crystal  symmetry  theory  remark  heat of formation [eV atom⁻¹]  experiment
orthorhombic AuPb2Sn2  Ccc2  MACE-MPA-0 (machine-learned potential)  -  -0.05  -
monoclinic GaAl5P5Sb  Cm  LDA  doubtful: it includes the strain energy of another functional's geometry  -0.46  -
orthorhombic FeCo2Ni4Au  Pmm2  PBE  doubtful: it includes the strain energy of another functional's geometry  0.06  -
trigonal CSi2  P3m1  LDA  -  0.45  -
Ag4CuAl5  P-6m2  r2SCAN+rVV10  doubtful: it includes the strain energy of another functional's geometry  -0.04  -
trigonal Bi3Te2Se  P3m1  r2SCAN+rVV10  doubtful: it includes the strain energy of another functional's geometry  -0.26  -
TiIrGe2  Pmn21  AM05  -  -0.46  -
orthorhombic C2GeSi5  Cmm2  PBE  -  0.31  -
In5P2AsBi2  Cm  PBE+D3(BJ)  doubtful: it includes the strain energy of another functional's geometry  -0.03  -
NaCl-type VH  -  PBE  -  -0.16  -
tetragonal SrC2  I4/mmm  MACE-MPA-0 (machine-learned potential)  -  -0.07  formation enthalpy -84.5 kJ/mol, or -0.292 eV/atom (tetragonal, 298 K)
Cu3Ti-type Cu3Sn  -  SevenNet-0 (machine-learned potential)  -  0.00  formation enthalpy -32.8 kJ/mol (orthorhombic Cu3Ti type)
trigonal Mo4S4SeTe3  P3m1  SCAN  doubtful: it includes the strain energy of another functional's geometry  -0.63  -
trigonal FeRhNi2  P3m1  MACE-MPA-0 (machine-learned potential)  -  0.06  -
rhombohedral YSc2Al2N5  R3m  MACE-MPA-0+D3(BJ) (machine-learned potential)  -  -1.64  -
rhombohedral BeMg3Hg3Se7  R3m  PBEsol+D3(BJ)  -  -0.62  -
ZnCdGeSiO6  R3  r2SCAN  -  -2.00  -
orthorhombic In3AlP2As2  Pmm2  PBEsol+D3(BJ)  doubtful: it includes the strain energy of another functional's geometry  -0.19  -
Pb2SnTiO6  P4/mmm  optB88-vdW  doubtful: it includes the strain energy of another functional's geometry  -2.13  -
tetragonal KNaPbN2  P-4m2  PBE  -  0.54  -
orthorhombic KZnVF6  Imma  PBE+U  -  -3.01  -
tetragonal MgCuO2  I41/amd  r2SCAN  -  -1.83  -
trigonal NbSn3S2Se6  P3m1  PET-MAD-S 1.6 (machine-learned potential)  doubtful: it includes the strain energy of another functional's geometry  -0.54  -
orthorhombic Nb3CN2  Pmmn  PBE  -  -0.89  -